Q: What does r²SCAN+rVV10 give for a 2D sheet of indium telluride (InTe) [No. 160] (2-layer-thick film)?
A: The electron affinity is 4.0 eV.